Computed values

## CaPTe3 (space group P21/c)
r²SCAN+rVV10 shifted to the HSE06 gap results
calculated absorption onset relative to the band gap: 0.19 eV
photon energy hν at the 10 per micron onset of direct absorption: 2.09 eV
linear absorption coefficient (direct transitions, 589 nm): 11 per μm
η_max of an ideal 0.5 μm thick solar cell (direct transitions only): 21.0 %

## Fr2LiMnH6 (space group P-3m1)
r2SCAN results
EFG Vzz (Fr): 15.0 ×10²¹ V/m²
(Vxx − Vyy)/Vzz at the Fr site: 0.00
EFG Vzz (Li): -0.33 ×10²¹ V/m²
(Vxx − Vyy)/Vzz at the Li site: 0.00
magnitude of e²qQ/h at the Li site: 0.321 MHz
highest nuclear quadrupole resonance frequency of lithium: 0.161 MHz

## K2Te2O7 (space group Imma)
r²SCAN shifted to the HSE06 gap results
na(589 nm): 1.94
real part of the refractive index for E ∥ b at 589 nm: 1.94
RI at 589 nm (along c): 2.01

## V2WCr3 (space group Cmmm)
r2SCAN results
ħω_p: 5.87 eV
root-mean-square Fermi velocity: 4.87 ×10⁵ m/s
λ × ρ0: 7.80 ×10⁻¹⁶ Ω m²
smallest principal plasma frequency: 5.51 eV
max. plasma freq.: 6.25 eV
resistivity × MFP along the best axis: 6.89 ×10⁻¹⁶ Ω m²

## Sc5Ti3N8 (space group R-3m)
r2SCAN results
unscreened plasma energy of the conduction electrons: 5.24 eV
minimum unscreened ħω_p over polarizations: 5.11 eV
lowest plasmon frequency: 1.78 eV
width of the transparency window above the plasmon: 0.00 eV
total solar absorptance of an opaque surface: 50 %
daylight transmission at 10 nm thickness: 73 %

## Cs2Sc7CCl18 (space group R-3)
r²SCAN+rVV10 results
net magnetic moment μ: 0.04 Bohr magnetons per atom

## Y3MgAl2 (space group P-3m1)
r2SCAN results
⟨V_Bader⟩(Y): 19.1 Å3
⟨V_Bader⟩(Mg): 15.1 Å3
⟨V_Bader⟩(Al): 37.2 Å3

## Ag7In4Ga (space group C2/m)
r2SCAN results
colour parameter L*: 89
redness (a*): 0.00
colour coordinate b*: 0.00
colour coordinate C* (CIELAB): 0.00